1. La2AlSi in Pmc21: DFT-r2SCAN electronic DOS in a window of about ±0.2 eV centered on the Fermi energy 0.920 states/eV per atom